DFT results

Crystal & Symmetry & Method & Remark & Energy of formation [eV per atom] \\
\hline
ReRu & P3m1 & RPBE & doubtful: it includes the strain energy of another functional's geometry & -0.04 \\